* low-cristobalite SiO2(101) (single-silanol coverage: 4.9 nm⁻²), band of the bend of OH bonded to Si (mixed with the Si-O stretch of OH bonded to Si; motion of the slab's own bonds; 4 modes per cell) at the reacting site before the step O-H* + HfCp2Cl2 → O-Hf(C5H5)2Cl* + HCl, slab model with a cell area of 1.6 nm²: DFT (PBEsol) (remark: not checked against measurements) infrared intensity (per cell, field normal to the surface) 50 km/mol
* clean Si(111)-2×2 with adatoms, band of the symmetric B-H stretch of BH2 bonded to Si (one mode per cell) at the reacting site after the step BH3(g) → BH2* + H* (at an adatom and the nearest rest atom (bare Si and bare Si)), 1.5 nm² cell: r2SCAN+rVV10 (remark: not checked against measurements; the product may have lower forms) infrared intensity (per cell, field normal to the surface) 22 km/mol
* amorphous InGaZnO4 with a surface OH density of 6.9 nm⁻², band of the Ga-O stretch of O bonded to Al, Ga and In (mixed with the Al-O stretch of O bonded to Al, Ga and In; skeletal bend at In bonded to five O; one mode per cell) at the reacting site after the step O-H* + AlMe3 → O-AlMe2* + CH4, slab model with a cell area of 1.2 nm²: r2SCAN+rVV10 (remark: not checked against measurements; one small patch, and a learned potential made the glass; the product may have lower forms) infrared intensity (per cell, field normal to the surface) 30 km/mol
* β-Si3N4(10-10) with 4.5 NH2 and 4.5 NH per nm², band of the Si-N stretch of NH2 bonded to Si (mixed with the antisymmetric Si-N stretch of NH bonded to two Si; 4 modes per cell) at the reacting site before the step N-H* + Hf(NMe2)4 → N-Hf(NMe2)3* + HNMe2, 1.3 nm² cell: DFT (PBEsol) (remark: not checked against measurements) infrared intensity (per cell, field normal to the surface) 130 km/mol
* clean monoclinic HfO2(-111) surface, band of the C-H stretch of CH3 bonded to N (the higher in wavenumber of 2 such; one mode per cell) at the reacting site after the step SiMe2(NMe2)2 → SiMe2(NMe2)* + NMe2*, slab model with a cell area of 1.3 nm²: DFT (PBEsol) (remark: not checked against measurements; the product may have lower forms; rough, from few k-points) infrared intensity (per cell, summed over both in-plane directions) 19 km/mol
* pristine (0001) facet of alpha-Al2O3, band of the antisymmetric N-C stretch of CH3 bonded to N (one mode per cell) at the reacting site after the step SiMe3(NMe2) → SiMe3* + NMe2*, slab model with a cell area of 1.4 nm²: rev-vdW-DF2 (remark: not checked against measurements; other bonds also changed, which the equation doesn't show; the product may have lower forms) infrared intensity (per cell, field normal to the surface) 0.0 km/mol
* Mo(110) with O occupying threefold hollows at half-monolayer coverage, (2×1), band of the rock of CH3 bonded to N (mixed with the antisymmetric N-C stretch of CH3 bonded to N; the 3rd highest in wavenumber of 4 such; 2 modes per cell) at the reacting site after the step SiMe3(NMe2) → SiMe3* + NMe2*, slab model with a cell area of 1.1 nm²: DFT (PBEsol) (remark: not checked against measurements; the product may have lower forms) infrared intensity (per cell, field normal to the surface) 0.0 km/mol